Computed values

According to PBEsol, orthorhombic FeNi3 in Cmmm has a mass density of 9.094 g/cc, an average nearest-neighbor distance ⟨d_NN⟩ of 2.456 angstrom, a lattice constant a of 4.913 angstrom, a cell length b of 7.008 angstrom, a cell parameter along the c axis of 2.460 angstrom and a mean bond length between the Fe site and its 12 nearest neighbours of 2.465 angstrom.

According to PBEsol, cubic K3As in Fm-3m ((110) biaxial strain, ε = +1%) has a mass density of 2.426 g/cc, an average nearest-neighbor distance ⟨d_NN⟩ of 3.476 angstrom, a shortest K–neighbor distance in the first coordination shell of 3.473 angstrom, a distance from K to its farthest first-shell neighbor of 3.519 angstrom and an ε_zz (z normal to the (110) plane) of -0.476 %. When unstrained K3As (P63/mmc) is measured, the density is 2.14 g/cm³.

At the PBEsol level, Zn2SnS3 in P-3m1 shows a mass density of 5.260 g/cc, an average nearest-neighbor distance ⟨d_NN⟩ of 2.583 angstrom, a lattice constant a of 3.698 angstrom, a cell parameter along the c axis of 9.212 angstrom and a mean bond length between the Zn site and its 6 nearest neighbours of 2.543 angstrom.

At the PBE+D3(BJ) level, trigonal Mo4Se5Te3 in P3m1 shows a mass density of 7.576 g/cc, an average nearest-neighbor distance ⟨d_NN⟩ of 2.576 angstrom, a lattice constant a of 3.354 angstrom, a cell parameter along the c axis of 26.14 angstrom and a mean bond length between the Mo site and its 6 nearest neighbours of 2.597 angstrom.